Calculated properties

a (110)-oriented Ba2MgBi2 surface [Cmc2_1, No. 36] (9.6 Å slab) was studied in HSEsol, where its theoretical min. direct gap equals 0.977 eV.
Within B3PW91, a neutral H interstitial in Mg6TiO8 [Fm-3m] (30-atom cell) is found to have a theoretical widest band gap in the vicinity of the Fermi level of 3.934 eV, a theoretical HOMO-LUMO energy gap ΔE_HL of 0.000 eV, a total magnetic moment per cell of 1 μB and a maximum spin magnetic moment on a single atom of 0.651 μB.